DFT results

1. AlB7Sb8 (Imm2): PBEsol ΔHf 0.52 eV/atom
2. Co2Ni2Si3Ge5 (Cm), V_Si^{×} defect (site 3 of 3), supercell size: 36 atoms: PBEsol electronic density of states near the Fermi level (within about 0.4 eV) 0.347 states/eV per atom